At the rev-vdW-DF2//r²SCAN+rVV10 level, the reaction O-H* + SiMe2(nBu)(NMe2) → O-SiMe2(nBu)* + HNMe2 (SiMe2(nBu)(NMe2) = butyl(dimethylamino)dimethylsilane) on a-HfO2 slab with 6.7 surface OH per nm² (1.19 nm² cell) (remark: r2SCAN+rVV10 missed its lab check on barriers; crowded by its periodic images; one patch of a glass that a learned potential made) shows a reaction barrier from the adsorbed state of 0.92 eV.
At the DFT (r2SCAN) level, Cl on Al's site in Al3Ta [I4/mmm] (the 2b Al site, D022 structure) shows a relaxation volume in a 256-site supercell of 8.8 Å³, a separation between the defect atom and its nearest Ta neighbour of 2.50 angstrom, a Δr(Cl), displacement of the defect atom from the site centre of 0.46 angstrom and a Bader charge on the Cl point-defect atom of -0.99 e.
According to BEEF-vdW on rev-vdW-DF2 geometries, an ordered monolayer of the phosphonic acid C4H11O3P (R-PO(OH)2 → RPO3H* + H*, R = butyl, H* on a surface anion) on bare m-ZrO2(-111) surface (remark: this kind of calculation missed its lab check; at one density or more, a proton has passed between the heads, so the equation gives their average form; at one density or more, protons moved, so the layer isn't quite the equation's product) has a most favorable packing density by energy per molecule (2.25 or 4.51) of 2.25 molecules/nm².
According to ωB97X-D3(BJ), gaseous GaHF2⁻ (doublet, anion of: difluorohydridogallium) has a Ga-H internuclear distance of 1.628 angstrom, a central atom–ligand distance d(Ga–F) of 1.842 angstrom, a bond angle ∠(F–Ga–F) of 104 degrees and a bond angle ∠(F–Ga–H) of 108 degrees.